DFT results

| Compound | Space group | Theory | Result |
|---|---|---|---|
| YAg(SO4)2 | R-3 | r2SCAN shifted to the HSE06 gap | static index of refraction (electronic only) 1.69; electronic contribution to the dielectric constant 2.86; refractive index at 589 nm 1.71; birefringence Δn at long wavelengths 0.013; Δn at 589 nm 0.014; Abbe no. 69 |
| monoclinic K₃MnCl₆ | No. 14 | r2SCAN+U+rVV10 shifted to the HSE06 gap | static index of refraction (electronic only) 1.72; electronic contribution to the dielectric constant 2.96; refractive index at 589 nm 1.78; birefringence Δn at long wavelengths 0.093; Δn at 589 nm 0.143; absorption threshold for vertical transitions at α = 1 μm⁻¹ 1.92 eV |
| monoclinic Rb₂KDyF₆ | No. 14 | r2SCAN shifted to the HSE06 gap | static index of refraction (electronic only) 1.42; electronic contribution to the dielectric constant 2.01; refractive index at 589 nm 1.42; birefringence Δn at long wavelengths 0.002; Δn at 589 nm 0.002; Abbe no. 98 |
| trigonal V₃TeCl₇ | No. 156 | r2SCAN+U+rVV10 shifted to the HSE06 gap | static index of refraction (electronic only) 2.18; electronic contribution to the dielectric constant 4.76; refractive index at 589 nm 2.59; birefringence Δn at long wavelengths 0.107; Δn at 589 nm 0.472; absorption threshold for vertical transitions at α = 1 μm⁻¹ 2.24 eV |
| monoclinic NbVO₄ | No. 14 | r2SCAN+U shifted to the HSE06 gap | static index of refraction (electronic only) 2.44; electronic contribution to the dielectric constant 5.97; refractive index at 589 nm 2.63; birefringence Δn at long wavelengths 0.085; Δn at 589 nm 0.138; absorption threshold for vertical transitions at α = 1 μm⁻¹ 2.55 eV |
| hexagonal K₃SmSi₂O₇ | No. 193 | r2SCAN shifted to the HSE06 gap | static index of refraction (electronic only) 1.61; electronic contribution to the dielectric constant 2.59; refractive index at 589 nm 1.62; birefringence Δn at long wavelengths 0.002; Δn at 589 nm 0.003; Abbe no. 58 |
| triclinic KNiFe₂Br₈ | No. 1 | r2SCAN+U+rVV10 shifted to the HSE06 gap | static index of refraction (electronic only) 2.00; electronic contribution to the dielectric constant 3.99; refractive index at 589 nm 2.13; birefringence Δn at long wavelengths 0.041; Δn at 589 nm 0.054; absorption threshold for vertical transitions at α = 1 μm⁻¹ 1.66 eV |
| orthorhombic K₄OBrCl | No. 63 | r2SCAN+rVV10 shifted to the HSE06 gap | static index of refraction (electronic only) 1.58; electronic contribution to the dielectric constant 2.51; refractive index at 589 nm 1.63; birefringence Δn at long wavelengths 0.019; Δn at 589 nm 0.009; absorption threshold for vertical transitions at α = 1 μm⁻¹ 2.72 eV |
| monoclinic KFeAsF₆ | No. 5 | r2SCAN+U shifted to the HSE06 gap | static index of refraction (electronic only) 1.52; electronic contribution to the dielectric constant 2.32; refractive index at 589 nm 1.54; birefringence Δn at long wavelengths 0.076; Δn at 589 nm 0.082; Abbe no. 41 |
| monoclinic Ac₂(CN₂)S₂ | No. 12 | r2SCAN shifted to the HSE06 gap | static index of refraction (electronic only) 2.17; electronic contribution to the dielectric constant 4.69; refractive index at 589 nm 2.24; birefringence Δn at long wavelengths 0.277; Δn at 589 nm 0.305; Abbe no. 23 |
| tetragonal NaCeO₂ | No. 141 | r2SCAN+U shifted to the HSE06 gap | static index of refraction (electronic only) 1.87; electronic contribution to the dielectric constant 3.48; refractive index at 589 nm 1.91; birefringence Δn at long wavelengths 0.037; Δn at 589 nm 0.041; absorption threshold for vertical transitions at α = 1 μm⁻¹ 3.15 eV |
| rhombohedral Ra₃SeO₆ | No. 148 | r2SCAN shifted to the HSE06 gap | static index of refraction (electronic only) 1.96; electronic contribution to the dielectric constant 3.84; refractive index at 589 nm 1.99; birefringence Δn at long wavelengths 0.003; Δn at 589 nm 0.004; Abbe no. 42 |
| ZnVTeO6 | C2/c | r2SCAN shifted to the HSE06 gap | static index of refraction (electronic only) 2.15; electronic contribution to the dielectric constant 4.63; refractive index at 589 nm 2.27; birefringence Δn at long wavelengths 0.314; Δn at 589 nm 0.464; Abbe no. 8.4 |
| monoclinic TlP₂IO₈ | No. 12 | r2SCAN shifted to the HSE06 gap | static index of refraction (electronic only) 1.99; electronic contribution to the dielectric constant 3.96; refractive index at 589 nm 2.08; birefringence Δn at long wavelengths 0.116; Δn at 589 nm 0.150; Abbe no. 14 |
| SrMn(AsO4)2 | C2/m | r2SCAN+U shifted to the HSE06 gap | static index of refraction (electronic only) 1.94; electronic contribution to the dielectric constant 3.76; refractive index at 589 nm 2.00; birefringence Δn at long wavelengths 0.046; Δn at 589 nm 0.054; Abbe no. 19 |
| cubic BiCu₃Co₄O₁₂ | No. 204 | r2SCAN+U shifted to the HSE06 gap | static index of refraction (electronic only) 2.82; electronic contribution to the dielectric constant 7.97; refractive index at 589 nm 3.20; absorption threshold for vertical transitions at α = 1 μm⁻¹ 2.16 eV; calculated absorption edge offset above E_g 0.42 eV; absorption threshold for vertical transitions at α = 10 μm⁻¹ 2.70 eV |
| tetragonal AgSbF₄ | No. 109 | r2SCAN shifted to the HSE06 gap | static index of refraction (electronic only) 1.69; electronic contribution to the dielectric constant 2.86; refractive index at 589 nm 1.74; birefringence Δn at long wavelengths 0.073; Δn at 589 nm 0.088; Abbe no. 21 |
| cubic K₂YPuO₆ | No. 225 | r2SCAN shifted to the HSE06 gap | static index of refraction (electronic only) 2.12; electronic contribution to the dielectric constant 4.51; refractive index at 589 nm 2.26; Abbe no. 9.2; absorption threshold for vertical transitions at α = 1 μm⁻¹ 3.19 eV; calculated absorption edge offset above E_g 0.03 eV |
| monoclinic Tl₂BiP₂S₇ | No. 15 | r2SCAN+rVV10 shifted to the HSE06 gap | static index of refraction (electronic only) 2.62; electronic contribution to the dielectric constant 6.85; refractive index at 589 nm 2.83; birefringence Δn at long wavelengths 0.181; Δn at 589 nm 0.240; Abbe no. 8.9 |
| triclinic C₂₆H₁₆N₆ | No. 2 | r2SCAN+rVV10 shifted to the HSE06 gap | static index of refraction (electronic only) 1.82; electronic contribution to the dielectric constant 3.33; refractive index at 589 nm 1.90; birefringence Δn at long wavelengths 0.506; Δn at 589 nm 0.562; Abbe no. 11 |
| triclinic C₂₀H₂₄CdCl₂N₈ | No. 2 | r2SCAN+rVV10 shifted to the HSE06 gap | static index of refraction (electronic only) 1.78; electronic contribution to the dielectric constant 3.17; refractive index at 589 nm 1.83; birefringence Δn at long wavelengths 0.330; Δn at 589 nm 0.378; Abbe no. 19 |
| tetragonal Na₃O(NO₂) | No. 108 | r2SCAN shifted to the HSE06 gap | static index of refraction (electronic only) 1.81; electronic contribution to the dielectric constant 3.28; refractive index at 589 nm 2.23; birefringence Δn at long wavelengths 0.066; Δn at 589 nm 0.122; absorption threshold for vertical transitions at α = 1 μm⁻¹ 2.39 eV |
| trigonal KMnOsO₆ | No. 149 | r2SCAN shifted to the HSE06 gap | static index of refraction (electronic only) 2.36; electronic contribution to the dielectric constant 5.55; refractive index at 589 nm 2.58; birefringence Δn at long wavelengths 0.389; Δn at 589 nm 0.527; absorption threshold for vertical transitions at α = 1 μm⁻¹ 1.79 eV |
| KNa2TlI4 | P2/m | r2SCAN+rVV10 shifted to the HSE06 gap | static index of refraction (electronic only) 1.97; electronic contribution to the dielectric constant 3.86; refractive index at 589 nm 2.04; birefringence Δn at long wavelengths 0.036; Δn at 589 nm 0.045; Abbe no. 17 |